DFT results

formula, space group, case, theory, remark, surface energy [J/m²], experimental value
(010) Ga4AlP3Sb2 surface, Cm, 8.1 Å film, r2SCAN, -, 0.68, -
Pd7Ag2, P-31m, "(10-10) surface, 8.3 Å film", EAM (force field), -, 1.53, -
(101) MnIr2Al3 surface, P4/mmm, 11.2 Å film, HSE12, doubtful: it includes the strain energy of another functional's geometry, 2.26, -
(100) Co7Pt3 surface, C2/m, 12.8 Å film, r2SCAN, -, 2.24, -
Sc2S3 (discandium trisulfide), Fddd, "(001) face, 21.8 Å film", HSE06, -, 0.54, -
(110) VMo3 surface, Fm-3m, 8.7 Å film, HISS, doubtful: it includes the strain energy of another functional's geometry, 3.43, -
(110) Ti2Mo2Ru surface, I4/mmm, 4.4 Å film, PET-MAD-S 1.6 (machine-learned potential), -, 2.69, -
VPdAu, I4mm, "(110) surface, 3.9 Å film", PBEsol, -, 1.93, -
(11-20) MgPt2Ga surface, P63/mmc, 10.6 Å film, r2SCAN+SOC, doubtful: it includes the strain energy of another functional's geometry, 1.36, -
Y2GeAs, Cmcm, "(001) surface, 7.9 Å film", mBEEF, doubtful: it includes the strain energy of another functional's geometry, 1.16, -
(110) Sc4RuPd3 surface, P4/mmm, 6.8 Å film, HSE06, doubtful: it includes the strain energy of another functional's geometry, 1.55, -
(100) Nb3MoCN2 surface, Immm, 4.4 Å film, HISS, doubtful: it includes the strain energy of another functional's geometry, 1.77, -
(110) MnCo4 surface, I4/m, 11.6 Å film, PET-OMat-S (machine-learned potential), -, 2.75, -
(110) Mn2Fe3Co2 surface, C2/m, 11.4 Å film, HSE06, doubtful: it includes the strain energy of another functional's geometry, 2.01, -
(010) Sc2Ge2Te5 surface, Cm, 5.8 Å film, r2SCAN, -, 0.18, -
(100) D0a NbPt3 surface, -, 9.1 Å film, PBEsol, -, 2.13, -
(001) K2NiF4-type Sr2CrO4 surface, -, 18.8 Å film, LDA, doubtful: it includes the strain energy of another functional's geometry, 0.81, -
K2NaZnF6, Fm-3m, "(110) surface, 11.7 Å film", HSE06, doubtful: it includes the strain energy of another functional's geometry, 0.36, -
(100) Ti2Zn5Si surface, Pbam, 8.2 Å film, PBEsol, -, 2.05, -
(010) InGa2P2Sb surface, Cm, 8.2 Å film, PET-OMAD-S (machine-learned potential), -, 0.63, -
CoNiCu2, P-6m2, "(11-20) surface, 6.2 Å film", PBEsol, -, 2.34, -
orthorhombic-I ZrO2, Pbca, "(010) surface, 10.0 Å film", PBEsol, -, 1.73, "ZrO2 (amorphous): mean surface energy 0.7 J/m² (surface enthalpy, derived from calorimetric data)"
(10-10) MgZrAl surface, P-62m, 20.4 Å film, WC, doubtful: it includes the strain energy of another functional's geometry, 1.66, -
(110) MnCoO4 surface, Imma, 6.0 Å film, r2SCAN+rVV10, doubtful: it includes the strain energy of another functional's geometry, 1.37, -
CsMgInAs2, C2/m, "(010) surface, 8.8 Å film", MS0, doubtful: it includes the strain energy of another functional's geometry, 0.45, -
(001) NaVF4 surface, P21/c, 3.7 Å film, HISS, doubtful: it includes the strain energy of another functional's geometry, 0.40, -
V4AlC2P, P-6m2, "(11-20) surface, 5.9 Å film", r2SCAN, -, 2.80, -
(010) Sc2SiSe surface, Cmcm, 10.4 Å film, HSE06, doubtful: it includes the strain energy of another functional's geometry, 0.26, -
Bi2Sb2Te3, R-3m, "(11-20) surface, 8.7 Å film", HSE06, doubtful: it includes the strain energy of another functional's geometry, 0.31, -
(100) KNaCdSnS4 surface, I-4, 13.9 Å film, r2SCAN+rVV10, -, 0.43, -
(010) Rb2AgCl7 surface, C2/m, 10.3 Å film, r2SCAN+D3(BJ)-ATM, -, 0.21, -
(001) AuIn surface, Cmcm, 12.8 Å film, OFR2, doubtful: it includes the strain energy of another functional's geometry, 0.89, -